First-principles data

r2SCAN+SOC predicts that MgMnV₄O₁₂ (C2) has an anisotropy field B_a of 0.35 T and a κ (magnetic hardness) of 0.85.